First-principles data

Crystal	Space group	Case	Method	Remark	Energy of substitution [eV]
Nb<sub>3</sub>Te<sub>4</sub>	P6<sub>3</sub>/m	manganese at the niobium position (Mn<sub>Nb</sub>), on 1 of 18 sublattice sites	PBEsol	-	1.2
PtS<sub>2</sub>SnTe<sub>2</sub>	P3m1	arsenic at the sulfur position (As<sub>S</sub>) (site 1 of 2), on 1 of 8 sublattice sites	PET-MAD-S 1.6 (machine-learned potential)	doubtful: it includes the strain energy of another functional's geometry	1.3